Computed values

SiOCH model surface of methylated a-SiO2 (2.8 Si-CH3/nm², 1.4 OH/nm²), reaction APTES → C9H22NO3Si* + H* (by N-H scission, opening one of the surface's Si-O bonds; APTES = (3-aminopropyl)triethoxysilane), 1.45 nm² cell, gas at 10 Pa | transition-state theory on r²SCAN+rVV10 (remark: this method missed its lab check on sticking probabilities; one patch of a glass that a learned potential made; the product can fall back, so it assumes a further step that takes 1 s; the slab may have a lower form; with estimated vibrations) | log10 of the site-normalised net rate (s⁻¹) at 150 °C, parallel reactions not considered: -8.3 | log10 of the site-normalised net rate (s⁻¹) at 250 °C, parallel reactions not considered: -10.3 | log10 of the site-normalised net rate (s⁻¹) at 350 °C, parallel reactions not considered: -11.6 | log10 of the site-normalised net rate (s⁻¹) at 450 °C, parallel reactions not considered: -12.6
amorphous Si3N4 film surface with NH2 and NH site densities of 4.3 and 4.3 nm⁻², respectively, reaction NH2* + OctSH → C8H17S* + NH3 (OctSH = 1-octanethiol), 2.33 nm² cell, gas at 10 Pa | transition-state theory on optB88-vdW//r²SCAN+rVV10 (remark: r2SCAN+rVV10 missed its lab check on sticking probabilities; its edge-sharing tetrahedra may be unusually reactive; one patch of a glass that a learned potential made; the slab has a lower form) | log10 of the site-normalised net rate (s⁻¹) at 150 °C, parallel reactions not considered: -3.2 | log10 of the site-normalised net rate (s⁻¹) at 250 °C, parallel reactions not considered: -3.3 | log10 of the site-normalised net rate (s⁻¹) at 350 °C, parallel reactions not considered: -3.3 | log10 of the site-normalised net rate (s⁻¹) at 450 °C, parallel reactions not considered: -3.3